Calculations on Bi4Te3S3 [R3m] with r²SCAN+rVV10 (remark: without LO-TO splitting) yield a maximum zone-center phonon frequency (no LO-TO splitting) of 238 1/cm. With r²SCAN+rVV10, we obtain for defect chalcopyrite mercury gallium telluride (remark: without LO-TO splitting) a maximum zone-center phonon frequency (no LO-TO splitting) of 219 1/cm.